DFT results

Calculations on Fe$_{\mathrm{W}}$ in 2H-WS$_2$ with r²SCAN+rVV10 with HSE06 band edges yield a (3-/2-) level relative to the valence band maximum of 1.55 eV and a (3-/2-) level's depth below the conduction band minimum of 0.03 eV.